First-principles data

Task: estimate the TASK result for a V_O–F complex near the Al₂O₃/cation-terminated In₀.₅Ga₀.₅As(001) interface (0.1 Å from interface 1 into the In₀.₅Ga₀.₅As, whose upper (001) face is cation-terminated and abuts Al₂O₃) (remark: one site in one model; one charge is only metastable; includes a wider rearrangement of the stack; the same calculation in HSE06 missed its lab check).
Answer: (+1/0) charge transition level above the VBM of In₀.₅Ga₀.₅As 1.25 eV and (+1/-1) charge transition level above the VBM of In₀.₅Ga₀.₅As 0.93 eV